Computed values

When a Ga atom (with a share of the trapped electrons; neighbours O at 1.90, 1.91, 2.13 and 2.14 Å; nearest metal Ga at 2.38 Å; 4.44 Å from the defect) at interstitial H (charge -1; as a hydroxyl; nearest metals Ga at 2.3 Å, Ga at 2.4 Å, Ga at 2.6 Å, Ga at 2.7 Å and Zn at 3.1 Å) in amorphous gallium-zinc oxide (5:1 Ga:Zn) is calculated with r²SCAN (remark: not checked against measurements; a learned potential made the glass; metals trap two of the electrons; without the cell's charged background, about 0.2 eV higher per unit of positive charge; with the core hole its sign may differ), the ΔEB(Ga 1s, initial state) with respect to the pristine-film Ga average is 0.01 eV and the Ga 1s BE shift (initial state only, same atom, defective minus pristine) is -0.61 eV. When a Ga atom (bonded to 4 O; 3.10 Å from the defect) at interstitial H (charge +1; as a hydroxyl; nearest metals In at 2.5 Å, In at 2.6 Å, In at 2.8 Å, In at 2.9 Å and Ga at 3.1 Å) in amorphous InGaZnO_x (In/Ga/Zn molar ratio 2/3/1) is calculated with r²SCAN (remark: not checked against measurements; a learned potential made the glass; without the cell's charged background, about 0.2 eV higher per unit of positive charge; with the core hole its sign may differ), the ΔEB(Ga 1s, initial state) with respect to the pristine-film Ga average is -0.48 eV and the Ga 1s BE shift (initial state only, same atom, defective minus pristine) is 0.06 eV. We ran r²SCAN on a Ga atom (bonded to 4 O; 3.81 Å from the defect) at interstitial H (charge -1; as a hydroxyl; nearest metals Ga at 2.5 Å, Zn at 2.7 Å, Ga at 2.8 Å, Zn at 2.9 Å and In at 2.9 Å) in amorphous InGaZnO_x (In/Ga/Zn molar ratio 1/3/6) (remark: not checked against measurements; a learned potential made the glass; metals trap two of the electrons, and in HSE06 such forms are almost never as stable as charge +1; includes a lasting rearrangement of the glass; without the cell's charged background, about 0.2 eV higher per unit of positive charge; with the core hole its sign may differ) and found that its ΔEB(Ga 1s, initial state) with respect to the pristine-film Ga average is 0.24 eV and its Ga 1s BE shift (initial state only, same atom, defective minus pristine) is 0.17 eV. When a Ga atom (bonded to 4 O; 3.48 Å from the defect) at an O vacancy with one H 3.0 Å away (charge +1; as H on metal; the missing O was bonded to 2 In and 2 Ga; the metals nearest to the vacant site are In at 2.2 Å, Ga at 2.4 Å, Ga at 2.4 Å, In at 2.8 Å and Ga at 3.4 Å) in amorphous indium-gallium oxide (1:1 In:Ga) is calculated with r²SCAN (remark: not checked against measurements; a learned potential made the glass; without the cell's charged background, about 0.2 eV higher per unit of positive charge; with the core hole its sign may differ), the ΔEB(Ga 1s, initial state) with respect to the pristine-film Ga average is 0.08 eV and the Ga 1s BE shift (initial state only, same atom, defective minus pristine) is -0.01 eV.